W2S3Se [Pc], neutral W interstitial, 48-atom cell / HSE06+D3(BJ) / theoretical ε(lowest unoccupied) − ε(highest occupied) 0.658 eV
LaY2ScIn4 [R-3m] / r²SCAN / a-axis lattice constant 5.313 Å / lattice parameter c 26.24 Å / ρ 6.376 g/cm^3 / average nearest-neighbor distance 3.166 Å / shortest interatomic distance 3.144 Å
Ni2Cu3Al3 [P-62m] / r²SCAN (remark: doubtful: the k-mesh, or the interpolation on it, may be too coarse) / DOS within ~0.2 eV of E_F 0.278 states/eV per atom
InSb5Te9 [P3m1], Si atom occupying a Sb lattice site (site 4 of 5), Si doping level: 20% / r²SCAN / theoretical ε(lowest unoccupied) − ε(highest occupied) 0.000 eV
HfZrGe2O8 [Pm], neutral Ge-on-Hf antisite, periodic cell with 48 atoms / HSE06 / avg. 1NN radial relaxation around the defect (+ outward, − inward) -0.138 Å / largest displacement magnitude among host-lattice atoms 0.168 Å
NaAgC2 [P4/mmm], (110) surface, 7.9 Å film / PBEsol / theoretical VBM–CBM gap 1.63 eV
GaAsO4 [C2221], (110) surface, 5.0 Å film / PBEsol / surface formation energy 0.42 J m⁻²
Nb2PtPd9 [P4/mmm], Au atom occupying a Pd lattice site (site 3 of 4), 1/18 substitution / PBEsol / substitution energy E_sub 0.71 eV
Ta2VW3 [P4/mmm], (110) surface, 8.9 Å film / HSE06 / theoretical VBM–CBM gap 0.00 eV
LaZrSbO6 [P312] / PBEsol (remark: doubtful) / hole effective mass m_h* harmonically averaged over directions 2.129 m₀
ordered InP0.5As0.5 [Pmm2], neutral In vacancy (site 3 of 5), periodic cell with 32 atoms / optB88-vdW / largest atomic spin magnetic moment 0.233 μ_B
Ca2H3Br [P-3m1] / HSE06 / V/N 15.1 Å^3/atom
AgCu4In [F-43m], neutral In-on-Cu antisite, periodic cell with 24 atoms / r²SCAN / DOS within ~0.4 eV of E_F 0.330 states/eV per atom
MgTiPd14 [P4/mmm], neutral Mg-on-Pd antisite (site 2 of 5), periodic cell with 32 atoms / LDA (remark: doubtful: the average over energy may be far from the value at the Fermi level itself, and can even change the other way) / DOS within ~0.4 eV of E_F 1.007 states/eV per atom
Ga4AlN2As3 [R3m], (11-20) surface, 5.5 Å thick film / PBEsol / conduction band minimum below the vacuum level 4.46 eV
LaNi2SbN [Cmcm] / r2SCAN+rVV10 / DOS within ~0.2 eV of E_F 0.633 states/eV per atom
ScIn3Al4N8 [C2], neutral Sc-on-In antisite (site 2 of 2), 32-atom supercell, referenced to the pure elements / PBEsol / energy of formation -3.25 eV
Nb6NiAu [Pm-3], neutral Nb vacancy, 32-atom cell, from the pure elements / SevenNet-0 (machine-learned potential) / energy of formation 1.80 eV
Ti6NbMoCo4 [I4/mmm] / HSE06 / V/N 14.0 Å^3/atom
V5Mo4 [I4/mmm] / r2SCAN+D3(BJ)-ATM / theoretical VBM–CBM gap 0.00 eV
Rb2K4SbBi [Amm2] / HSE06 / a-axis lattice constant 10.84 Å / unit-cell parameter b 6.333 Å / lattice parameter c 10.96 Å / ρ 2.903 g/cm^3 / average nearest-neighbor distance 3.596 Å / average distance from Sb to its 11 nearest neighbors 3.870 Å
RbCuO2 [Cmcm], (100) surface, 7.3 Å thick film / HSE06 / conduction band minimum below the vacuum level 2.49 eV
In4GaP4As [Imm2], (100) surface, 4.1 Å thick film / HSEsol / conduction band minimum below the vacuum level 3.67 eV
CaY2Ru [P4/mmm], (110) surface, 9.6 Å thick film / HSE06 / theoretical VBM–CBM gap 0.00 eV